{"compound": "reaction Cu(acac)2* → Cu(acac)* + acac* on Al-terminated θ-CuAl2(001) precovered with 1.6 acac per nm²", "system": "1.83 nm² cell, acac: acetylacetonate", "method": "optB88-vdW//rev-vdW-DF2", "remark": "the same calculation in rev-vdW-DF2 missed its lab check on clean surfaces' barriers; the barrier may be far too high, as the path may not begin at the reactant's lowest pose; the saddle has no imaginary mode on a rigid slab; the surface itself rearranges; the clean surface's value is doubtful; it binds differently on the clean surface", "coverage-induced shift of the transition-state energy from its clean-surface value, both relative to the gas phase [eV]": 0.71}
{"compound": "hydrogen-assisted abstraction MoO₂Cl₂* + H* → MoO₂Cl* + HCl* on Mo(110) precovered with 10.7 H per nm²", "system": "surface cell area 1.12 nm²", "method": "rev-vdW-DF2", "remark": "this method missed its lab check on clean surfaces' barriers; only an estimate, as no saddle converged; the clean surface's value is doubtful", "coverage-induced shift of the transition-state energy from its clean-surface value, both relative to the gas phase [eV]": 0.79}
{"compound": "reaction Al(CH3)3* → Al(CH3)2* + CH3* on Al/Ni-terminated NiAl(110) precovered with 1.2 iPr-amd per nm²", "system": "1.64 nm² cell, iPr-amd: N,N'-diisopropylacetamidinate", "method": "r²SCAN+rVV10//rev-vdW-DF2", "remark": "the same calculation in rev-vdW-DF2 missed its lab check on clean surfaces' barriers; the saddle has no imaginary mode on a rigid slab; the clean surface's cell may differ in width", "coverage-induced shift of the transition-state energy from its clean-surface value, both relative to the gas phase [eV]": 0.29}
{"compound": "HCOOH* → HCOO* + H* on Rh(111) already carrying 4.0 × 10¹⁴ C adatoms/cm²", "system": "surface cell area 1.01 nm²", "method": "RPBE//rev-vdW-DF2", "remark": "the clean surface's value is doubtful", "coverage-induced shift of the transition-state energy from its clean-surface value, both relative to the gas phase [eV]": 0.28}
{"compound": "reaction Ir(MeCp)(cod)* → Ir(cyclo[CCH2CH2CHCHCH2CH2CH])(MeCp)* + H* on Ir(111) precovered with 5.6 NH per nm²", "system": "1.61 nm² cell, cod: 1,5-cyclooctadiene", "method": "r²SCAN+rVV10//rev-vdW-DF2", "remark": "the same calculation in rev-vdW-DF2 missed its lab check on clean surfaces' barriers; the layer has a lower arrangement that the search missed; the search may have missed a lower arrangement of the layer; it binds differently on the clean surface; the clean surface's value is doubtful", "coverage-induced shift of the transition-state energy from its clean-surface value, both relative to the gas phase [eV]": 1.17}
{"compound": "reaction Ru(Me-amd)2(CO)2* → Ru(Me-amd)2(CO)* + CO* on Ru(0001) precovered with 12.6 Si per nm²", "system": "1.59 nm² cell, Me-amd: N,N'-dimethylacetamidinate", "method": "RPBE//rev-vdW-DF2", "remark": "the layer has a lower arrangement that the search missed; the surface itself rearranges; the layer rearranges into a lower form than its reference; the search may have missed a lower arrangement of the layer; DFT didn't follow the whole path; it binds differently on the clean surface", "coverage-induced shift of the transition-state energy from its clean-surface value, both relative to the gas phase [eV]": 1.79}
{"compound": "bond scission in RuCl(CO)* to give RuCl* and CO* on Al-terminated RuAl(100) with a pre-existing C adlayer of 5.6 atoms per nm²", "system": "surface cell area 1.07 nm²", "method": "r²SCAN+rVV10//rev-vdW-DF2", "remark": "the same calculation in rev-vdW-DF2 missed its lab check on clean surfaces' barriers; the barrier may be too high, as the path starts above the reactants' lowest state; the surface itself rearranges; the layer rearranges into a higher form than its reference, and a lower one may exist; the barrier may be too low, as DFT didn't follow the whole path", "coverage-induced shift of the transition-state energy from its clean-surface value, both relative to the gas phase [eV]": -0.49}
{"compound": "reaction ScCl3* + Al* → ScCl2* + AlCl* on Al/Sc-terminated Al3Sc(111) precovered with 16.4 Al per nm²", "system": "surface cell area 1.16 nm²", "method": "optB88-vdW//rev-vdW-DF2", "remark": "the same calculation in rev-vdW-DF2 missed its lab check on clean surfaces' barriers; the surface itself rearranges; the layer rearranges into a lower form than its reference", "coverage-induced shift of the transition-state energy from its clean-surface value, both relative to the gas phase [eV]": 0.15}
{"compound": "F loss from SiClF* to give SiCl* and F* on the Si-terminated (111) facet of C54-type TiSi₂ already carrying 17.6 Si adatoms per nm²", "system": "surface cell area 1.36 nm²", "method": "optB88-vdW//rev-vdW-DF2", "remark": "the same calculation in rev-vdW-DF2 missed its lab check on clean surfaces' barriers; the layer has a lower arrangement that the search missed; the surface itself rearranges; the layer rearranges into a lower form than its reference; the search may have missed a lower arrangement of the layer", "coverage-induced shift of the transition-state energy from its clean-surface value, both relative to the gas phase [eV]": -0.87}
{"compound": "MoCl₅* → MoCl₄* + Cl* on H-precovered, Si-terminated tetragonal MoSi₂(112) (7.3 H/nm²)", "system": "surface cell area 1.24 nm²", "method": "RPBE//rev-vdW-DF2", "remark": "the surface itself rearranges; the layer rearranges into a higher form than its reference, and a lower one may exist; it binds differently on the clean surface", "coverage-induced shift of the transition-state energy from its clean-surface value, both relative to the gas phase [eV]": 1.94}
{"compound": "the reaction Co(CO)(NO)* → Co(NO)* + CO* on Co/Si-terminated CoSi(100) precovered with 15.4 Si per nm²", "system": "1.17 nm² cell", "method": "optB88-vdW//rev-vdW-DF2", "remark": "the same calculation in rev-vdW-DF2 missed its lab check on clean surfaces' barriers; the clean surface was searched harder than the layer", "coverage-induced shift of the transition-state energy from its clean-surface value, both relative to the gas phase [eV]": 0.96}
{"compound": "reaction Ni(acac)2* → Ni(acac)* + acac* on Ni/Si-terminated NiSi(111) precovered with 1.3 acac per nm²", "system": "1.54 nm² cell, acac: acetylacetonate", "method": "optB88-vdW//rev-vdW-DF2", "remark": "the same calculation in rev-vdW-DF2 missed its lab check on clean surfaces' barriers; the saddle has no imaginary mode on a rigid slab; it binds differently on the clean surface; DFT didn't follow the whole path; the clean surface's value is doubtful", "coverage-induced shift of the transition-state energy from its clean-surface value, both relative to the gas phase [eV]": 0.64}